Simulation summary

## interstitial F at the (131) twin boundary in C54 TiSi2, one solute per 0.73 nm² of boundary, lattice parameters ordered a < b < c
DFT (PBEsol) results
remark: not checked against measurements
ground-state-site segregation energy from an interstitial site in bulk TiSi2 (negative if energetically favourable): -1.05 eV